Simulation summary

low-density a-InGaZnO4 (ρ = 5.24 g/cm³), O atom (bonded to 1 In, 1 Ga and 1 Zn at 1.82 to 2.06 Å), defect-free, melt-quenched sample 5; HSE06 on r2SCAN geometries (remark: such values missed their lab check; a learned potential made the glass); C_Q(¹⁷O): 4.95 MHz